formula	space group	system	functional	remark	result
Pt7Cu	Fm-3m	-	DFT (PBEsol)	not checked against measurements	squared Drude plasma energy 54.8 eV²
β-Si3N4	-	magnesium-on-silicon substitution, net spin 1 μB at charge -1 and 0 μB at charge -2	DFT (r2SCAN)	such values missed their lab check	effective phonon energy (charge -1, along the -1/-2 configuration coordinate) 59 meV; relaxation energy (charge -2, from the geometry of charge -1) 0.77 eV; Huang Rhys factor (charge -2, from the geometry of charge -1) 9.1; effective phonon energy (charge -2, along the -1/-2 configuration coordinate) 75 meV; emission width at 0 K (electron capture at charge -1) 0.64 eV